Simulation summary

[r²SCAN] GaAs (space group F-43m, No. 216), substitutional Cr on the Ga site at the Ga core of a Lomer dislocation, Burgers vector 1/2⟨110⟩, line along ⟨110⟩, glide plane (001), core structure: 5/7 ring, one defect per 16.0 Å of line (remark: not checked against measurements; the crystal between the cell's cores is strongly sheared): transition level above the bulk valence band (+1/0, in the bulk) = 0.17 eV, transition level above the bulk valence band (0/-1, in the bulk) = 0.65 eV
[r²SCAN] SiC (space group F-43m), W on Si's site at the C core of the Lomer edge dislocation, Burgers vector 1/2⟨110⟩, line along ⟨110⟩, glide plane (001), core structure: 5/7 ring, one defect per 12.3 Å of line (remark: not checked against measurements; the crystal between the cell's cores is strongly sheared): transition level above the bulk valence band (+2/+1, at the core) = 0.49 eV, transition level above the bulk valence band (+1/0, at the core) = 0.83 eV, transition level above the bulk valence band (+2/+1, in the bulk) = 0.81 eV, transition level above the bulk valence band (+1/0, in the bulk) = 1.39 eV
[r²SCAN] GaP (space group F-43m), Ga vacancy at the P core of the 30° Shockley partial, Burgers vector 1/6⟨112⟩, line along ⟨110⟩, glide plane (111), core structure: glide set, with its core atoms paired along the line, one defect per 15.4 Å of line (remark: not checked against measurements; a neighbour fills the vacancy at the core or in the bulk): transition level above the bulk valence band (+3/+1, in the bulk) = 0.11 eV, transition level above the bulk valence band (+1/-2, in the bulk) = 0.65 eV, transition level above the bulk valence band (-2/-3, in the bulk) = 0.90 eV
[HSE06 on r²SCAN geometries] AlN (space group P6_3mc, No. 186), N interstitial at an a-type TED, Burgers vector 1/3⟨11-20⟩, line along [0001], glide plane (1-100), core structure: 4 ring, one defect per 10.0 Å of line (remark: not checked against measurements): transition level above the bulk valence band (+2/+1, in the bulk) = 0.40 eV, transition level above the bulk valence band (+1/0, in the bulk) = 2.19 eV, transition level above the bulk valence band (0/-1, in the bulk) = 2.71 eV, transition level above the bulk valence band (-1/-3, in the bulk) = 4.99 eV